First-principles data

In3 Mn1 Ni2 (No. 123); PBEsol; compression modulus 117 GPa